Calculations on TlY(SeO4)2 [C2/m] with r2SCAN yield a theoretical band gap of 4.56 eV. Calculations on MgZnIn2 [No. 160] with r2SCAN (remark: metallic, and in good metals electrons carry most of the heat) yield a bulk over shear modulus of 2.86, a longitudinal sound speed of 3.43 km/s, a transverse sound speed of 1.68 km/s, a mean sound speed of 1.88 km/s, a Debye temperature of 200 K and a minimum lattice thermal conductivity of 0.48 W/(m K). Calculations on Au4SnBi [No. 216] with r2SCAN yield a formation energy of 0.03 eV per atom. With r2SCAN, we obtain for Sr2Ag4ZnGa3 [No. 115] a shear modulus of 16.6 GPa, a Young's modulus of 45.7 GPa, a Poisson ratio of 0.37, a density of 6.71 g/cm³, a hydrostatic bulk modulus of 60.6 GPa and a universal anisotropy index of 1.4.